When PtThGe (P6_3mc) (compare: mixture) is calculated with RPBE against the same mixture, the RPBE energy relative to the mixture of competing phases is -80 meV atom⁻¹.

When CrO3 (Ama2) (compare: mixture) is calculated with RPBE against the same mixture, the RPBE energy relative to the mixture of competing phases is -299 meV atom⁻¹.

When SrBaS2 (R-3m) (compare: mixture) is calculated with RPBE against the same mixture, the RPBE energy relative to the mixture of competing phases is 12 meV atom⁻¹.

When Na2SO3 (P-3) (compare: mixture) is calculated with RPBE against the same mixture, the RPBE energy relative to the mixture of competing phases is 52 meV atom⁻¹.

When CrOCl (Pmmn) (compare: mixture) is calculated with RPBE against the same mixture, the RPBE energy relative to the mixture of competing phases is 8 meV atom⁻¹.

We ran RPBE against the same mixture on NaC6 (P6_3/mmc) (compare: mixture) and found that its RPBE energy relative to the mixture of competing phases is 62 meV atom⁻¹.

We ran RPBE against the same mixture on LiMgFeH7 (Pmn21) (compare: mixture) and found that its RPBE energy relative to the mixture of competing phases is 57 meV atom⁻¹.

When delafossite FeCuO2 (R-3m) (compare: mixture) is calculated with RPBE against the same mixture, the RPBE energy relative to the mixture of competing phases is 28 meV atom⁻¹.

When IrTeBr (P6_3mc) (compare: mixture) is calculated with RPBE against the same mixture, the RPBE energy relative to the mixture of competing phases is 5 meV atom⁻¹.